Compound	Symmetry	Method	Remark	Formation energy per atom [eV/atom]
W2S2TeSe	Imm2, #44	LDA	doubtful: it includes the strain energy of another functional's geometry	-0.61
Al3InGe4O14	R-3m	HSE06	-	-1.97
HfZr2Co3	P-3m1	PBEsol	doubtful	-0.33
NiPtAl	Pnma, #62	HSE06	-	-0.81